Computed values

r2SCAN+rVV10 predicts that BaYAuSe3 in Cmcm has a heat of formation of -1.8 eV per atom.
r2SCAN+rVV10 predicts that BiScO2 in P-1 has a mass per unit volume of 7.09 g/cm³, an energy above the convex hull of competing phases of 94 meV/atom, a cohesive energy E_c of 5.75 eV per atom and a total density of states (TDOS) at E_F of 0.06 per eV per atom.
DD-r2SCANH gives calcium orthosilicate (Ca2SiO4) in Pbam a computed bandgap of 6.5 eV.
r2SCAN+rVV10 gives BiPa2S6 in P-3 a cell volume per atom of 21 Å3/atom.
r2SCAN gives CoAl2Si in C2/m a mass per unit volume of 4.27 g/cm³, an energy above the convex hull of competing phases of 76 meV/atom, a cohesive energy E_c of 4.42 eV per atom and a total density of states (TDOS) at E_F of 0.29 per eV per atom.
r2SCAN gives copper zirconate (CuZrO3) in Pnma a mass per unit volume of 6.45 g/cm³, an energy above the convex hull of competing phases of 153 meV/atom and a cohesive energy E_c of 6.02 eV per atom.
r2SCANh predicts that Cs3Bi2Cu3S6 in P21/c has a magnetic moment of 0.0 μ_B/atom.
r2SCAN gives MgBeSe2 in I-42d a heat of formation of -1.2 eV per atom.